Computed values

When H$_{2}$HgNCl (space group Pmma) (-1% strain applied along the [010] axis) is calculated with rVV10, the E$_{strained}$ − E$_{unstrained}$ is 0.095 meV/atom and the σ$_{uniaxial}$ (tensile > 0) is -0.195 GPa.